ZnCd2HgS4 [P-42m] was studied in DFT (LDA) (remark: without LO-TO splitting), where its highest Γ-point phonon frequency equals 313 cm^-1.